DFT results

crystal, system, functional, shortest nonbonded distance from adsorbate N to surface H [Å]
"SiH3(NMe2) adsorbed on Ge(111), with one H on each top Ge atom", molecularly adsorbed at 0.80 per nm², r2SCAN+rVV10, 2.32